Calculated properties

We ran r2SCAN on Cu at the Σ11 (113)[1-10] symmetric tilt grain boundary in bcc Mo (most favorable segregation site, 1 solute per 0.99 nm²) and found that its shortest Cu-Mo distance from the solute is 2.49 Å, its Bader charge of the Cu solute is -0.65 e and its Voronoi volume of the Cu solute is 14.3 Å³.